PBEsol gives Ag2Li3O4 (#12) a volume of 10.9 Å³ per atom.

r2SCAN gives SnGe2SiSe7S (#1) a volume of 28.4 Å³ per atom.